[r²SCAN molecular dynamics] β-phase Si₃N₄(0001), clean and reconstructed, one impact of a neutral 25 eV Cl atom, impacting along the normal, with in-plane distances of 1.78 Å from N (0.8 Å below the surface top) and 0.46 Å from Si (1.9 Å below the surface top), at 0 K (remark: one trajectory, not a mean): kinetic energy of the remaining atoms at the end of the simulation (638 fs) = 1.21 eV, final ΔE_pot (t = 638 fs) = -0.03 eV, E_diss (damping into the surrounding solid, end of the 638 fs run) = 23.73 eV
[DFT-HSE06] N_O near the a-HfO₂/a-InGaZn₄O₇ interface, 4-coordinated site (all Hf) in amorphous HfO₂, 5.5 Å away from interface 2 (remark: one site in one model; shallow levels aren't counted; includes a wider rearrangement of the stack; a more oxidized form may be more stable): equilibrium charge state for E_F = E_VBM of a-InGaZn₄O₇ = 5 e, q(E_F = E_CBM), a-InGaZn₄O₇ = -1 e
[r²SCAN + T-matrix and Boltzmann transport] aluminium nitride (AlN), arsenic substitutional on aluminum (As_Al), q = -1, S = 1/2, n_def = 1 × 10²⁰ cm⁻³, no scattering by free electrons or holes (remark: this method missed its lab check on dopants that give free carriers; the defect's scattering is probably a little low; leaves out scattering by the defect's spin or reorientation): average phonon-defect relaxation rate 1/τ at 2 THz, force-constant change only = 1.6 ns⁻¹, average phonon-defect relaxation rate 1/τ at 3 THz, force-constant change only = 14 ns⁻¹, average phonon-defect relaxation rate 1/τ at 4 THz, force-constant change only = 140 ns⁻¹, average phonon-defect relaxation rate 1/τ at 6 THz, force-constant change only = 150 ns⁻¹, average phonon-defect relaxation rate 1/τ at 8 THz, force-constant change only = 140 ns⁻¹, average phonon-defect relaxation rate 1/τ at 12 THz, force-constant change only = 150 ns⁻¹
[DFT-r2SCAN] In-Ga-Zn oxide (amorphous, 10:1:1 metal atomic ratio), In atom (bonded to 5 O; 3.25 Å from the defect) at interstitial H (charge +1; as a hydroxyl; nearest metals In at 2.5 Å, In at 2.6 Å, In at 2.6 Å, In at 2.7 Å and In at 3.2 Å) (remark: such values missed their lab check, which had only other elements; a learned potential made the glass): ¹¹⁵In quadrupolar coupling constant C_Q = 251 MHz, EFG tensor asymmetry = 0.80
[rev-vdW-DF2] reaction H2* → 2 H* on Al-terminated Al3Ta(110) precovered with 3.6 N(CH3)2 per nm², supercell area of 1.4 nm² (remark: the saddle is mainly another motion than the bond's breaking): d_TS(H–H) of the breaking bond = 0.78 angstrom, absolute value of the transition-state imaginary frequency, frozen slab = 584 1/cm, Bader charge on the adsorbate in the transition state (net) = -0.12 e, zero-point energy correction to the forward activation energy = 0.03 eV
[DFT-r2SCAN] gold (Au) [Fm-3m], molybdenum on a lattice site (Mo_Au) (remark: not checked against measurements): Mo defect formation energy (reference: elemental bulk Mo) = 1.30 eV
[DFT-r2SCAN] normal Hf-O bond at the orthorhombic Hf₀.₅Zr₀.₅O₂(100)/amorphous SiO₂ interface, 0.2 Å into the orthorhombic Hf0.5Zr0.5O2 from interface 1, total charge 0, reaction: among the atoms of Hf-O + HF, a step that breaks Zr-O, Hf-O, Hf-O, Hf-O, Si-O and F-H and forms Zr-O, Hf-O, Hf-O, Si-F and O-H (remark: one path at one site in one model; a more direct path may be much lower; an end point may not be fully relaxed; the path dips below its end; only H's modes are counted, with one too many at the saddle; not checked against measurements): ΔE_ZPE‡ (forward, H) = -0.072 eV, ΔE_ZPE‡ (forward, D) = -0.051 eV, ΔZPE‡_rev (H) = -0.083 eV, change in reverse barrier height due to zero-point energy, D case = -0.058 eV, ZPE correction to the reaction energy (H) = 0.010 eV, zero-point energy contribution to ΔE of reaction, with deuterium = 0.007 eV
[rev-vdW-DF2//r²SCAN+rVV10] Si(OEt)4 adsorbed on chlorinated rutile TiO2(110), with 2.6 terminal Cl and 2.6 bridging Cl per nm², associative (non-dissociative) adsorption at 0.87 nm⁻² (remark: not checked against measurements; depends on the slab's thickness): E_slab+ads − E_slab − E_ads,free = -0.85 eV